rev-vdW-DF2 gives a selenium atom occupying a sulfur lattice site (SeS) (next to 1 Mo and 2 Re) in orthorhombic NbMo₂ReS₈ in Pmm2 (1 in 16) (remark: doubtful: the cells may differ in a second way, such as a distortion that only some of them made, so their differences needn't come from the stated change) a density of states within about 0.4 eV of the Fermi level of 0.364 states/eV per atom.
DFT (PBEsol) gives the point defect Te<sub>Sc</sub><sup>0</sup> (next to 3 As and 3 Te) in Sc<sub>3</sub>As<sub>2</sub>Te in P6<sub>3</sub>/mmc, No. 194 (48-atom cell, from the pure elements) a formation energy of 4.8 eV.